Simulation summary

We ran B2GP-PLYP-D3(BJ)//ωB97X-D3(BJ) on gaseous NiCl2(C2H4) (name: dichloro(ethylene)nickel) (remark: not checked against measurements; an electronic state is unsure) and found that its VIE is 10.60 eV.

When In replacing Hf in HfSiO$_4$ (space group No. 141) (atoms exchanged with reservoirs of the pure elements) is calculated with rev-vdW-DF2 with HSE06 band edges (remark: not checked against measurements), the formation energy for E$_F$ in the middle of the band gap is 6.24 eV and the defect charge state q (E$_F$ at midgap) is -1 e.

When Mo(NH$_3$)(OH)* → Mo(NH$_2$)(OH)* + H* on the Mo/N-terminated β-Mo$_2$N(001) surface is calculated with harmonic transition-state theory on r2SCAN+rVV10//rev-vdW-DF2 (remark: the same calculation in rev-vdW-DF2 missed its lab check on barriers; the program warned about an electronic state), the log10 of the site-normalized backward rate constant in s⁻¹ at unit coverages, 300 °C is -3.3.

When the reaction RuCp2* + O* → Ru(cyclo[CCHCHCHCH])(Cp)* + OH* on Ru(10-11) is calculated with optB88-vdW//rev-vdW-DF2 (remark: the same calculation in rev-vdW-DF2 missed its lab check), the activation barrier with respect to the separately adsorbed reactants is 1.12 eV.

We ran PBE0-D3(BJ) on the gas-phase reaction Pd(dmap)2 → Pd(dmap) + dmap (dmap: 1-dimethylamino-2-propoxo) and found that its d$_{reactant}$(Pd-O), leaving ligand is 1.984 angstrom, its d$_{reactant}$(Pd-N), leaving ligand is 2.054 angstrom, its Σ(Wiberg-Mayer bond orders) to the leaving ligand is 0.84, its Σq_Bader over the atoms of the leaving ligand, reactant state is -0.40 e and its electronic dissociation energy to unrelaxed fragments is 445 kJ mol⁻¹.

When an ordered monolayer of the aminosilane C16H37NSi (O-H* + R-SiMe2(NMe2) → O-SiMe2R* + HNMe2, R = dodecyl) on α-quartz SiO$_2$(0001) with a surface concentration of geminal silanols of 9.7 × 10¹⁴ cm⁻² (grafting density 3.25 molecules/nm², 2 per simulation cell) is calculated with rev-vdW-DF2 (remark: this kind of calculation missed its lab check), the z$_{max}$(molecules) − z$_{max}$(uncoated surface), excluding H atoms is 12.0 angstrom.

When Co(CH$_2$CHCH$_2$)(CO) on the mixed cobalt/silicon-terminated CoSi (100) surface is calculated with rev-vdW-DF2, the longest C–C bond in the adsorbed species is 1.52 angstrom, the adsorbate C–H bond length is 1.16 angstrom and the adsorbate C–O bond length is 1.18 angstrom.

We ran DFT-r2SCAN on a Zn atom (bonded to 4 O; 3.41 Å from the defect) at an O vacancy (charge +2; the missing O was bonded to 1 In and 2 Ga; nearest metals In at 1.8 Å, Ga at 2.1 Å, Ga at 2.9 Å, Zn at 3.2 Å and Ga at 3.3 Å) in amorphous indium gallium zinc oxide with an atomic ratio of In:Ga:Zn = 1:2:1 (remark: not checked against measurements; a learned potential made the glass; without the cell's charged background, about 0.2 eV higher per unit of positive charge; with the core hole its sign may differ) and found that its initial-state Zn 1s binding energy relative to the average for zinc in the defect-free film is 0.55 eV and its ΔE$_B$(Zn 1s, initial state) with respect to the same site in the defect-free cell is 0.41 eV.